{"formula": "4H-silicon carbide", "sg": "P63mc, hexagonal", "case": "complex of a C self-interstitial and the H interstitial, 4H polytype, charge -1, C1 symmetry, local vibrational mode: the 3rd highest of 7 found about its light atoms, an asymmetric C-C-Si stretch", "xc": "r2SCAN", "remark": "further local modes may be missing", "fraction of the mode's kinetic energy localized on the defect's C atom": 0.56, "fraction of the mode's kinetic energy on one C atom 1.46 Å from the defect C atom": 0.38, "fraction of the mode's kinetic energy on a Si atom 1.73 Å from the defect's C atom": 0.03, "vibration angle of the defect's C atom with respect to the c-axis [degrees]": 75}
{"formula": "c-silicon", "case": "complex of a substitutional Sn dopant and the N interstitial, charge 0, Cs symmetry, local vibrational mode: the 2nd highest of 3", "xc": "r2SCAN", "fraction of the mode's kinetic energy localized on the defect's N atom": 0.73, "fraction of the mode's kinetic energy on a Si atom 1.73 Å from the defect's N atom": 0.17, "fraction of the mode's kinetic energy on a Si atom 1.76 Å from the defect's N atom": 0.08, "vibration angle of the defect's N atom from a ⟨111⟩ direction [degrees]": 26}